In₅GaAs₂Bi₄ (space group C2) / PET-OMat-S (machine-learned potential) / formation energy from the elements: -0.04 eV/atom
MgZrIrTl (space group F4̄3m) / TM / formation energy from the elements: -0.28 eV/atom
Na3CdF6 (space group R3) / SevenNet-l3i5 (machine-learned potential) / formation energy from the elements: -2.33 eV/atom
Ca2O2Br2Cl (space group Cm) / DFT-r2SCAN / formation energy from the elements: -1.97 eV/atom
K₂NaNbO₈ (space group I4̄2m) / DFT-PBEsol / formation energy from the elements: -1.42 eV/atom
TiMoCu6 (space group P4/mmm) / DFT-PBEsol / formation energy from the elements: 0.20 eV/atom
YTiN₂ (space group R3̄m) / DFT-HSE06 / formation energy from the elements: -1.72 eV/atom
HfTa₃C₄ (space group Cmmm) / DFT-r2SCAN / formation energy from the elements: -0.86 eV/atom